With hybrid DFT (HSE06), we obtain for an yttrium substitutional on hafnium (YHf) in Co2HfSi2 (space group I4/mmm, no. 139) (1 in 5) a density of states within about 0.4 eV of the Fermi level of 0.281 states/eV per atom. Calculations on neutral nitrogen in an interstitial position (N_i) in TiWAl6 (space group C2/m, no. 12) (24-atom cell, from the pure elements) with PET-OMat-S (machine-learned potential) yield a formation energy of -0.11 eV. With PET-OMat-S (machine-learned potential), we obtain for a tantalum substitutional on niobium (TaNb) in TiNbGaC (space group P-6m2, no. 187) (1 in 8) a substitution energy of -0.06 eV. Calculations on ZnSb2 (space group P2_1/c, no. 14) with MS-PBEl yield a calculated smallest direct gap of 0.396 eV.